Simulation summary

Formula & Space group & System & Functional & Remark & Result \\
\hline
ZB InAs & - & point defect $\mathrm{B_{As}}$, charge state -2 & HSE06 (partly with r²SCAN force constants) + T-matrix & not checked against measurements; the defect's scattering is probably a little low; a weak resonance can come from the cell's size & ν$_{res}$ for phonon scattering 2.5 THz \\
the aqueous cleavage of the Si-Cl bond of SiCl3-Cl by water & - & 3 further explicit waters, in pure water, associative path & PBE0-D3(BJ)/SMD//B3LYP-D4 & this method missed its lab check; the change with temperature is unreliable & log10 of the Eyring rate constant per bond (s⁻¹) in pure water at 80 °C 4.0; log10 of the Eyring rate constant per bond (s⁻¹) in pure water at 160 °C 4.3 \\
gas-phase dissociation Te(iPr)2 → Te(iPr) + iPr & - & - & CCSD(T)//ωB97X-D3(BJ) & not checked against measurements; a structure keeps a stray imaginary mode & energy required to break the bond at T = 0 K 2.10 eV \\
amorphous multicomponent oxide with In, Ga and Zn cations in a mole ratio of 1:3:2 & - & Ga atom (neighbours O at 1.82, 1.92 and 1.96 Å; nearest metal Zn at 3.07 Å; 1.81 Å from the defect) with the most spin in its sphere at an O vacancy holding one H (charge 0; as H on metal; the missing O was bonded to 1 In, 1 Ga and 1 Zn; nearest metals Zn at 1.8 Å, Ga at 1.8 Å, In at 2.5 Å, Ga at 3.1 Å and Zn at 3.2 Å) & HSE06 on r²SCAN geometries & a learned potential made the glass; this form is never the stable one in HSE06 & s-channel spin population in the atom's projector augmented-wave sphere 0.148 electrons; n$_{p}$↑ − n$_{p}$↓ within the atomic PAW sphere 0.114 electrons; d-projected spin population within the atomic PAW sphere 0.008 electrons \\
SiO2 on Si0.75Ge0.25(001) strained to Si & - & Si atom (bonded to 1 H at 1.46 Å, 1 O at 1.64 Å and 2 Si at 2.33 to 2.35 Å; 0.7 Å into the Si0.75Ge0.25 from the interface) in a stack & HSE06 ΔSCF & atoms' shifts narrowly missed their lab check; one small model of the interface; the alloy is an ordered stand-in; the frozen core made Si's shifts 12% too large in test molecules & E$_{B}$ − ⟨E$_{B}$⟩ for Si 2p (average taken inside the Si$_{0.75}$Ge$_{0.25}$) 0.91 eV \\
C & Fd$\bar{3}$m & point defect $\mathrm{S_{C}}$ & r²SCAN with HSE06 band edges & an unsure finite-size correction & zero-phonon line for electron capture in charge state +2 2.75 eV; reorganization energy for electron capture by the q = +2 defect 0.36 eV; average vibrational quantum for electron capture by a centre of charge +2 101 meV; Huang–Rhys factor (lower bound) for electron capture in the +2 charge state 3.6; classical CC-diagram barrier to nonradiative electron trapping by a defect of charge +2 3.95 eV; PL band width W(300 K) for electron capture by the +2 state 0.46 eV \\
hafnon (HfSiO$_{4}$) & - & nearest-neighbor $\mathrm{Va_{O}}$–$\mathrm{H_{i}}$ pair, q = 0, S = 1/2, approximate Cs symmetry & PBEsol on HSE06 geometries & this charge is never the stable one & net spin magnetization summed over all H sites 0.20 electrons; net spin magnetization summed over all Hf sites 0.50 electrons; net spin magnetization summed over all O sites 0.22 electrons; net spin magnetization summed over all Si sites 0.08 electrons \\
isolated neutral Se–Nb atom pair & - & lowest-energy state found, separate α and β spatial orbitals & scalar-relativistic r²SCAN & - & ⟨S²⟩ value at R = 1.3 Å 3.76; ⟨S²⟩ value at R = 1.4 Å 3.76; ⟨S²⟩ value at R = 1.5 Å 3.76; ⟨S²⟩ value at R = 1.6 Å 3.76; ⟨S²⟩ value at R = 1.8 Å 3.77; ⟨S²⟩ value at R = 2 Å 3.79 \\
H-loss step CHNH* → CNH* + H* on the ScSi(010) slab (Sc/Si-terminated, bulk cell edges c < a < b) & - & - & optB88-vdW//rev-vdW-DF2 & the same calculation in rev-vdW-DF2 missed its lab check & E$_{a}$ from the adsorbed reactant 0.87 eV \\
SiO$_{2}$(101) (α-cristobalite, 4.9 single silanols/nm²) & - & band of the C-H stretch of CH bonded to two C and Hf (5 modes per cell) at the reacting site after the step O-Hf(C5H5)(NMe2)2* → O-HfH(C5H5)(NMe2)* + MeN=CH2 (earlier: HfCp(NMe2)3 binds at O-H and loses NMe2 as HNMe2), simulation cell of 1.6 nm² & rev-vdW-DF2 & the product may have lower forms & average bond length for the stretching mode 1.089 angstrom \\
amorphous InGaO_x (In/Ga = 3/1) & - & O atom (neighbours In at 2.11 Å (which has 5 O), In at 2.12 Å (6 O), In at 2.21 Å (6 O), In at 2.45 Å (6 O)), pristine, quenched model 2, 1 eV broadening, energies calibrated against the measured ZnO peak & r²SCAN with half a core hole & such values missed their lab check; a learned potential made the glass & O K-edge absorption onset at a cross section of 0.25 Mb 531.21 eV; spectral centroid E$_{c}$ of the oxygen K-edge absorption in the range 528 to 548 eV 538.28 eV; O K-edge XANES peak energy (peak 1 of 3) 533.3 eV; O K-edge XAS peak position (peak 2 of 3) 539.1 eV; O K-edge photoabsorption peak location (no. 3 of 3) 541.0 eV \\
bare Mo(110) & - & reaction MoO2Cl2 → MoO2Cl* + Cl* at a full inhibitor layer of acetylacetone (enol) (bound by Hacac → C5H7O2* + ½ H2; 3.3 per nm²), 1.54 nm² cell, gas at 10 Pa & transition-state theory on rev-vdW-DF2//r²SCAN+rVV10 & not checked against measurements; an unconfirmed saddle; the adsorbed precursor is ionized, so this holds only at about one per cell; with estimated vibrations & log10 of the rate constant from the adsorbed state in s⁻¹ at 400 °C 1.3 \\
HfCl$_{4}$ on Ru(0001) with one hcp-hollow O per four surface Ru atoms in a (2×2) arrangement & - & adsorbed as the whole molecule, 0.99 per square nanometre & vdW-DF2 & not checked against measurements & adsorption energy (negative if bound) -1.65 eV \\
amorphous multicomponent oxide with In, Ga and Zn cations in a mole ratio of 2:2:1 & - & In atom (bonded to 4 O; 3.30 Å from the defect) at interstitial H (charge -1; as a hydroxyl; nearest metals Ga at 2.3 Å, In at 2.5 Å, In at 2.7 Å, In at 2.9 Å and Zn at 3.2 Å) & LAK on r²SCAN geometries & such values missed their lab check, which had only other elements; a learned potential made the glass; metals trap two of the electrons, and in HSE06 such forms are almost never as stable as charge +1 & indium-115 quadrupolar coupling C_Q -319 MHz \\
TiN(111), with a full layer of NH in the places of the next N & - & - & r²SCAN+rVV10 & an idealized termination & mean d-band energy of surface-layer Ti relative to the Fermi energy 1.07 eV \\
gas-phase dissociation IrCp(py)⁻ (rearranged) → Ir(py) + Cp⁻ & - & py: pyridine & ωB97M-V//ωB97X-D3(BJ) & not checked against measurements; the ion is at best metastable; a dipole-bound anion wouldn't show in this basis & dissociation energy (T = 0 K) 3.24 eV \\
gaseous PI2 & - & - & ωB97M-V//PBE0-D3(BJ) & - & spin multiplicity of the ground state 2 \\
HCl on the clean SrO-terminated tetragonal SrTiO$_{3}$(001) surface & - & adsorbed as the whole molecule, 0.83 per square nanometre & ωB97M-V//r²SCAN+rVV10 & not checked against measurements; the real surface's reconstruction is left out; at best metastable, as a reacted form is lower in r2SCAN+rVV10 & adsorption energy (negative if bound) -0.28 eV \\
amorphous multicomponent oxide with In, Ga and Zn cations in a mole ratio of 5:1:6 & - & O atom (bonded to 3 In and 2 Zn; to 3 In and 1 Zn without the defect; 2.42 Å from the defect) at an O vacancy holding one H (charge -1; as H on metal; the missing O was bonded to 1 In and 3 Zn; nearest metals Zn at 1.6 Å, Zn at 1.8 Å, In at 2.0 Å, Zn at 2.2 Å and Zn at 3.1 Å) & HSE06 on r²SCAN geometries & such values missed their lab check; a learned potential made the glass; it may ionize in a larger cell; metals trap two of the electrons, and in HSE06 such forms are almost never as stable as charge +1 & ¹⁷O quadrupolar coupling constant C_Q -1.69 MHz \\
bond scission of adsorbed CH$_{2}$N that gives HCN* and H* on rhodium (111) & - & - & rev-vdW-DF2 & - & C-H bond length in the transition state (breaking bond) 1.43 angstrom; rigid-slab imaginary frequency at the first-order saddle point, given as a positive number 678 cm⁻¹; net Bader charge on the adsorbate in the activated complex -0.47 e; zero-point energy correction to the forward activation energy -0.16 eV \\
zinc blende GaP & F$\bar{4}$3m & point defect $\mathrm{Si_{P}}$, charge state -1 & r²SCAN & - & shortest Si–Ga distance around Si (×4) 2.35 angstrom; Si–Ga stretching force constant for the 4 nearest Ga neighbors 8.5 eV/Å² \\
wurtzite GaN with Ca on 4.17% of the cation sites and Ta on 2.08% of the cation sites & - & stress-free, one quasi-random Ga45Ca2TaN48 cell & r²SCAN+rVV10 & the same calculation in HSE06 missed its lab check & calculated E$_{g}$ (counting any defect levels) 2.16 eV \\
H interstitial at the SiO$_{2}$/Si$_{0.5}$Ge$_{0.5}$(001) interface (Si$_{0.5}$Ge$_{0.5}$ strained to Si) & - & 1.8 Å into the amorphous SiO2 from interface 1, bonded to 1 Si at charge +1, bonded to 1 Si at charge -1, Fermi level at the VBM of Si0.5Ge0.5, against H2 molecules & HISS & one site in one model; not checked against measurements & E$_{f}$ (q = +1) 0.50 eV; E$_{f}$ (q = 0) 0.33 eV; E$_{f}$ (q = -1) 0.96 eV \\
initially bare NiSi(010), in the setting Pnma, whose b is the shortest axis, after adsorbing 3.5 H per nm² & - & 1.13 nm² cell & r²SCAN+rVV10 & from a provisional projection; the starting surface has a lower form & pre-modification mean ICOHP of intact back-bonds to Ni and Si at surface Si sites that receive 1 added H -2.53 eV; ⟨ICOHP⟩ after modification (intact back bonds to Ni and Si, surface Si with 1 added H) -2.35 eV \\